Computed values

bare Cu(111) versus amorphous SiO2 with 4.1 OH per nm², initial uptake of isopropoxodimethylaluminium after the inhibitor acetylacetone (enol) (100 Pa; a full layer wherever it stays), precursor at 10 Pa
functional: transition-state theory on rev-vdW-DF2//r2SCAN+rVV10 (no better than guessing on published processes)
remark: this method missed its lab check on sticking probabilities; first steps on ideal surfaces, not a film's selectivity; one patch of a glass that a learned potential made; the reference surface relaxed to a lower form; the slab has a lower form; this approach missed its lab check on selectivity; uptake on Cu(111) is rough; uptake on SiO2 may be too high
log10 of the relative uptake rate on Cu(111) versus SiO<sub>2</sub> at 150 °C: -0.4